We ran strained cells' stresses (r2SCAN) on Mg2Si2AsP3 in C2 and found that its longitudinal modulus, as AMSET was given it is 123 GPa.
When 2H β-GaSe (temperature: 600, carriers: electrons, doping: 19) is calculated with strained cells' stresses (r2SCAN+rVV10), the longitudinal modulus, as AMSET was given it is 58 GPa.
When Ag2MgSiTe4 in I-42m is calculated with strained cells' stresses (r2SCAN+rVV10), the longitudinal modulus, as AMSET was given it is 64 GPa.
When Be2MgTe3 in Cmc2_1, #36 (temperature: 900, carriers: electrons, doping: 19) is calculated with strained cells' stresses (r2SCAN+rVV10), the longitudinal modulus, as AMSET was given it is 88 GPa.
When GaInCu2Te4 in I-4, #82 (temperature: 600, bands: hse06, carriers: holes, doping: 19) is calculated with strained cells' stresses (r2SCAN+rVV10), the longitudinal modulus, as AMSET was given it is 87 GPa.
We ran strained cells' stresses (r2SCAN+U) on Ca4Cu2O7 in P21/c and found that its longitudinal modulus, as AMSET was given it is 194 GPa.
We ran strained cells' stresses (r2SCAN) on GaLaOSe2 in Pca2_1, #29 and found that its longitudinal modulus, as AMSET was given it is 100 GPa.
We ran strained cells' stresses (r2SCAN+rVV10) on 1T-GeS2 in P-3m1 and found that its longitudinal modulus, as AMSET was given it is 79 GPa.
We ran strained cells' stresses (r2SCAN) on TiMg4N4 in P-1, #2 and found that its longitudinal modulus, as AMSET was given it is 233 GPa.
We ran strained cells' stresses (r2SCAN) on RuBiTe in P2_1/c, #14 and found that its longitudinal modulus, as AMSET was given it is 199 GPa.
We ran strained cells' stresses (r2SCAN+rVV10) on Ga2Cu2Se3S in C2, #5 and found that its longitudinal modulus, as AMSET was given it is 122 GPa.
We ran strained cells' stresses (r2SCAN) on ZnBa2As2 in Ibam, #72 and found that its longitudinal modulus, as AMSET was given it is 70 GPa.
We ran strained cells' stresses (r2SCAN) on TiGe2O6 in C2/c, #15 and found that its longitudinal modulus, as AMSET was given it is 168 GPa.
When MoTe2 in R3m is calculated with strained cells' stresses (r2SCAN+rVV10), the longitudinal modulus, as AMSET was given it is 75 GPa.
When ordered MgSe0.2S0.8 in R-3m, #166 (temperature: 900, bands: hse06, carriers: electrons, doping: 19) is calculated with strained cells' stresses (r2SCAN), the longitudinal modulus, as AMSET was given it is 150 GPa.
When SnCaBa in Pnma, #62 (temperature: 900, bands: hse06, carriers: electrons, doping: 19) is calculated with strained cells' stresses (r2SCAN), the longitudinal modulus, as AMSET was given it is 56 GPa.